First-principles data

When an In2Se3-oct/phosphorene heterobilayer is calculated with HSE06 with r2SCAN's spin-orbit shift (remark: unreliable, as it has next to no gap), the computed band gap Eg of phosphorene is 1.554 eV and the computed band gap Eg of In2Se3-oct is 1.504 eV.

We ran r2SCAN+rVV10 on ferroelectric orthorhombic HfO2(210) on top of SiSe2(100) and found that its ideal work of separation (W_sep) is 0.27 J m⁻², its shortest interatomic distance across the interface is 2.79 angstrom and its interfacial dipole shift is 0.30 eV.